Simulation summary

vdW-DF2 predicts that zirconium at the barium position (6-fold site) in barium orthovanadate in R-3m, No. 166 (Zr doping level: 16.7%) has a net spin moment of the cell of 2 μB. HSE06 predicts that the (010) surface of HT-TiPtGe in Pnma (3.9 Å film) has a work function of 4.38 eV. optB88-vdW predicts that the (010) Ca4AuSnN2 surface in Amm2, No. 38 (8.7 Å thick) has a calculated band gap of 0.00 eV. HISS+SOC gives the (001) barium titanate surface in C2/m, No. 12 (6.0 Å thick) a calculated smallest direct gap of 5.707 eV. Experimentally, bulk BaTiO3 (P4mm) has a smallest direct gap of 3.05 eV (298 K, optical absorption). MACE-MPA-0 (machine-learned potential) gives silicon at the carbon position in alpha-diniobium carbide in Pnma, No. 62 (1/8 substitution) a substitution energy of 2.67 eV. r2SCAN predicts that the (10-10) Hf2TlC surface in P6_3/mmc, No. 194 (14.3 Å thick) has a mean distance to the nearest neighbour of 2.453 Å, a distance between the film's outermost nuclei of 13.75 Å and a shortest distance between two atoms of 2.162 Å. HISS gives copper at the palladium position (site 2 of 4) in Pd9AgSn2 in P4/mmm, No. 123 (1/18 substitution) a density of states within about 0.4 eV of the Fermi level of 0.356 states/eV per atom. SG4 gives a neutral zirconium self-interstitial in ordered Hf0.8Zr0.2S2 in P-3m1, No. 164 (pure-element reservoirs, 60-atom supercell) (remark: doubtful: it includes the strain energy of another functional's geometry) a formation energy of -1.82 eV. PBEsol+DMFT predicts that Fe5Ga in Cmmm has a calculated band gap of 0.00 eV. r2SCAN gives niobium at the titanium position (next to 9 Pd and 5 Ti) in Ti3Pd5 in P4/mmm, No. 123 (1/12 substitution) a density of states within about 0.4 eV of the Fermi level of 0.723 states/eV per atom. r2SCAN+D3(BJ) gives the (110) Nb3Ag2 surface in I4/mmm, No. 139 (7.1 Å thick) a density of states within about 0.2 eV of the Fermi level of 0.755 states/eV per atom. r2SCAN predicts that In3BiTe4 in I4/mmm, No. 139 has a formation energy of -0.32 eV per atom. r2SCAN gives Cd substituting for Ca in BaCaLa2Rh in P2/m (1 in 6) a substitution energy of -0.22 eV. r2SCAN predicts that Cu2ZnO4 in R3m, No. 160 has a density of states within about 0.4 eV of the Fermi level of 0.648 states/eV per atom. BEEF-vdW gives the (010) face of potassium tetrafluoromanganate(III) in P2_1/c, No. 14 (3.8 Å thick) an ionization potential of 6.83 eV. PBEsol gives Zn3RuOs2F18 in P3, No. 143 a volume of 13.0 Å³ per atom. PET-MAD-S 1.6 (machine-learned potential) gives bismuth at the antimony position (site 2 of 2) in AuSb4Te7 in P-3m1, No. 164 (1/12 substitution) (remark: doubtful: it includes the strain energy of another functional's geometry) a substitution energy of -0.33 eV. PET-OMat-S (machine-learned potential) predicts that titanium at the niobium position (next to 4 Nb and 8 Pt) in Nb4RhPt3 in P4/mmm, No. 123 (1/16 substitution) has a substitution energy of -0.45 eV. HISS predicts that Hf4Mn2Fe3Co3 in P-1 has a density of states within about 0.4 eV of the Fermi level of 0.302 states/eV per atom, a spin polarisation near the Fermi level of 22.43 % and a largest spin moment on one atom of 3.464 μB. HISS predicts that the (010) surface of ScAgF4 in P21/c (7.8 Å film) has a calculated band gap of 5.16 eV. rev-vdW-DF2 gives chlorine at the sulfur position (site 2 of 3) in Mo3ReS6Te2 in Pmm2, No. 25 (Cl doping level: 8.33%) a density of states within about 0.4 eV of the Fermi level of 0.234 states/eV per atom. HISS predicts that a neutral carbon interstitial defect in BaSr2Mg in C2/m, No. 12 (32-atom supercell) has a density of states within about 0.4 eV of the Fermi level of 0.947 states/eV per atom. r2SCAN predicts that SrIr2Si2 in Fmmm has a volume of 17.9 Å³ per atom. HISS predicts that the (110) RhZnSn surface in F-43m, No. 216 (8.6 Å thick) has a calculated band gap of 0.00 eV. r2SCAN predicts that the (010) LaY2Ni4Zn2 surface in C2/m, No. 12 (6.2 Å thick) has a mean distance to the nearest neighbour of 2.491 Å, a distance between the film's outermost nuclei of 4.571 Å and a shortest distance between two atoms of 2.352 Å. PBEsol gives a neutral vacant boron site in Eu3B2O6 in R-3c, No. 167 (44-atom supercell) a net spin moment of the cell of 81 μB and a largest spin moment on one atom of 6.613 μB. PBEsol gives Bi substituting for Si (5-fold site) in GdCoSi3 in I4mm (1 in 15) a density of states within about 0.4 eV of the Fermi level of 0.420 states/eV per atom, a spin polarisation near the Fermi level of -17.79 %, a net spin moment of the cell of 34.27 μB and a largest spin moment on one atom of 6.918 μB. MACE-MPA-0 (machine-learned potential) gives a 2D sheet of TaWS4 in Pmmn, No. 59 (1 layer thick) (remark: doubtful: it includes the strain energy of another functional's geometry) a formation energy of -0.94 eV per atom. HSE12s predicts that WMoS4 in Cm has a calculated smallest direct gap of 2.020 eV. As measured, Mo0.5W0.5S2 (alloy, P63/mmc) has a smallest direct gap of 1.86 eV (300 K, A exciton transition energy, exciton binding not added). PBEsol gives SrInAlTe4 in P4/nbm, No. 125 a hole mass (harmonic mean over directions) of 0.545 m_e, a shear modulus (Hill average) of 14.79 GPa, a Young's modulus (Hill average) of 37.10 GPa, an elastic constant C11 of 39.53 GPa and an elastic constant C12 of 17.14 GPa. HSE06 predicts that Bi substituting for Pt in PtAg3 in Pm-3m (1 in 8) has a substitution energy of 0.13 eV. SevenNet-l3i5 (machine-learned potential) predicts that Ru3Pt3Ag4Cu4 in P-1, No. 2 has a volume of 15.1 Å³ per atom.